formula	system	theory	remark	P.E. w.r.t. the resting slab and a non-interacting projectile [eV]
non-crystalline SiO2 with Si-CH3 groups at 4.1 per nm²	one impact of a neutral 5 eV H atom, incident along the normal, aimed at a point 0.1 Å from the highest Si atom, on a line that passes 1.28 Å from H 1.7 Å above the top and 1.40 Å from C 0.8 Å above the top, slab at 0 K, at the moment of the greatest force on the projectile	r2SCAN meta-GGA	not checked against measurements; one trajectory, not a mean; a learned potential made the glass	3.99
fully CH3-terminated Si(111) surface	one impact of a neutral 25 eV Ar atom, θ_i = 0°, aimed at a spot 0.1 Å from the highest-lying Si atom, trajectory line 0.96 Å from H lying 2.3 Å above the top and 0.99 Å from H lying 2.3 Å above the top, T = 0 K, evaluated at the force maximum on the projectile	r2SCAN+rVV10 on r2SCAN geometries	not checked against measurements; one trajectory, not a mean	8.20
β-Si3N4(0001), 6.0 nm⁻² NH2 + 6.0 nm⁻² NH, + 5.3 nm⁻² HCl	one impact of a neutral 50 eV Ar atom, θ_i = 0°, aimed at a spot 0.1 Å from the highest-lying Si atom, trajectory line 1.22 Å from H lying 4.1 Å above the top and 0.33 Å from H lying 3.1 Å above the top, T = 0 K, evaluated at the force maximum on the projectile	r2SCAN+rVV10 on r2SCAN geometries	not checked against measurements; one trajectory, not a mean	10.11